Calculated properties

| compound | system | functional | remark | lower end of the Ru–Ru bond-length range [Å] | maximum bond distance r_max(Ru–Ru) [Å] | Ru(surface)-C(adsorbate) bond distance [Å] |
|---|---|---|---|---|---|---|
| clean (0001) surface of ruthenium | surface Ru atom (bonded to 9 Ru, and to C of the adsorbate; 0.1 Å above the adsorbate-free surface's top heavy atom; one of 2 alike) beside the adsorbed product of the step ZnEt* → Zn* + Et* (earlier: ZnEt2 dissociates at its bond to Et), coverage 0.99 per nm² | r²SCAN+rVV10 | the product may have lower forms | 2.59 | 2.75 | 2.17 |